| Crystal | Symmetry | System | Theory | Remark | Surface energy [J/m²] | expt. |
|---|---|---|---|---|---|---|
| CuAu-ordered InAlAs$_2$ | P$\bar{4}$m2 | (110) surface plane | r2SCAN | - | 0.92 | - |
| Au$_2$SnTeS$_2$ | Imm2 | (121) surface plane | r2SCAN+rVV10 | perhaps lowered by a distortion | 0.32 | - |
| HfTi$_2$N$_4$ | Cmcm | (023) surface plane | PBEsol | - | 1.71 | - |
| SrCu4Ag | Cmmm | (110) surface | r2SCAN | - | 1.09 | - |
| Pd3S8 | R-3 | (11-23) surface | r2SCAN+rVV10 | - | 0.64 | - |
| TaBe$_3$ | R$\bar{3}$m | (11$\bar{2}$6) surface plane | LDA | - | 3.21 | - |
| Pd4GeSb | Pnma | (110) surface | RPBE | - | 0.72 | - |
| NbBe$_4$ | I4/mmm | (001) surface plane | r2SCAN | - | 2.78 | - |
| In | I4/mmm | (103) surface plane | r2SCAN | - | 0.38 | In (I4/mmm): mean surface energy = 0.63 J/m² (generally measured just below melting point) |
| CaZn$_2$Ga | Pnma | (210) surface plane | r2SCAN | - | 0.93 | - |
| CrThSbO$_6$ | P$\bar{3}$1c | (10$\bar{1}$1) surface plane | r2SCAN+U | - | 1.56 | - |
| ScPd$_6$Cu | Fm$\bar{3}$m | (331) surface plane | r2SCAN | - | 1.65 | - |